hydroxylated α-Al2O3(0001), with 15.3 bridging OH per nm², Al atom (bonded to 3 O, and to O of the surface) of intact adsorbed Al(OMe)3, coverage 0.73 per nm² by r2SCAN ΔSCF on r2SCAN+rVV10 geometries (remark: not checked against measurements) -> core-level Al 2p3/2 binding-energy shift (relative to Al bonded to 3 O in gaseous Al(OMe)3) -1.91 eV, initial-state part of the Al 2p3/2 shift (relative to Al bonded to 3 O in gaseous Al(OMe)3) -0.88 eV, final-state (screening) part of the Al 2p3/2 shift (relative to Al bonded to 3 O in gaseous Al(OMe)3) -1.03 eV